Computed values

[r2SCAN meta-GGA] Ge1 Si3 Ti4 [P21/m]: shear modulus of elasticity = 99 GPa, Young's modulus E = 243 GPa
[r2SCAN meta-GGA] Cs1 N3 Zr2 [P-3m1]: shear modulus of elasticity = 75 GPa, Young's modulus E = 189 GPa
[r2SCAN meta-GGA] C1 Ti1 V2 [P4/nmm]: shear modulus of elasticity = 87 GPa, Young's modulus E = 226 GPa
[r2SCAN meta-GGA] Co1 Fe1 Hf2 Sb2 [P-4m2]: shear modulus of elasticity = 82 GPa, Young's modulus E = 206 GPa
[r2SCAN meta-GGA] eta-carbide-type Ti4Cu2O: shear modulus of elasticity = 88 GPa, Young's modulus E = 224 GPa
[r2SCAN meta-GGA] Ni4Zn3Al6Si [P63/mmc]: shear modulus of elasticity = 54 GPa, Young's modulus E = 143 GPa
[r2SCAN meta-GGA] Al1 Ga1 Ir4 Zn2 [P4/mmm]: shear modulus of elasticity = 116 GPa, Young's modulus E = 301 GPa
[r²SCAN+rVV10] Sr2Cd2SbAsF2 [P4mm]: shear modulus of elasticity = 28 GPa, Young's modulus E = 70 GPa
[r2SCAN meta-GGA] Mg1 O2 V1 [Fd-3m]: shear modulus of elasticity = 116 GPa, Young's modulus E = 286 GPa
[r2SCAN meta-GGA] Ba1 C6 [P63/mmc]: shear modulus of elasticity = 95 GPa, Young's modulus E = 234 GPa
[r2SCAN meta-GGA] Na2 S4 Si1 Zn1 [I-4]: shear modulus of elasticity = 11 GPa, Young's modulus E = 31 GPa
[r2SCAN meta-GGA] Cs1 Mg1 Nb1 O4 [F-43m]: shear modulus of elasticity = 16 GPa, Young's modulus E = 45 GPa
[r2SCAN meta-GGA] Na7CuTa4Sb4O24 [P-4]: shear modulus of elasticity = 101 GPa, Young's modulus E = 251 GPa
[r2SCAN meta-GGA] Ba3SrO4 [Pm-3m]: shear modulus of elasticity = 41 GPa, Young's modulus E = 105 GPa
[r2SCAN meta-GGA] Be2 Ni2 Ru1 Th1 [Cmmm]: shear modulus of elasticity = 85 GPa, Young's modulus E = 216 GPa
[r2SCAN meta-GGA] Ga3 Y1 [Pm-3m]: shear modulus of elasticity = 40 GPa, Young's modulus E = 102 GPa